Simulation summary

reaction Ru(C2H5)Cp(CO)2* → Ru(CH3CH)Cp(CO)2* + H* on Ru(0001) precovered with 1.3 (Cp) per nm², 1.59 nm² cell by rev-vdW-DF2 -> C-H bond length in the transition state (breaking bond) 1.46 Å, ν‡ (magnitude of the imaginary frequency, fixed slab) 740 cm-1, net Bader charge on the adsorbate in the activated complex -1.04 e, zero-point energy correction to the forward activation energy -0.16 eV